DFT results

Compound; Space group; Theory; Remark; Result
BaLa2Cu; P4mm, no. 99; optPBE-vdW; -; "electronic density of states near the Fermi level (within about 0.2 eV) 1.329 states/eV per atom; ⟨vF⟩ 2.804 10⁵ m/s"
BaSrPd2Ge6; Amm2, no. 38; DFT-PBEsol; -; "polycrystalline P-wave velocity 4.338 km s⁻¹; isotropic aggregate VS 2.341 km s⁻¹; Debye temperature (elastic) 283.4 K"
WMoN2; P3m1, no. 156; DFT-PBEsol; -; formation enthalpy -0.25 eV per atom
CaSnSe2; P4/mmm, no. 123; optB88-vdW; doubtful; energy relative to the composition-weighted average of SnSe and CaSe in their Fm-3m forms 3.388 meV per atom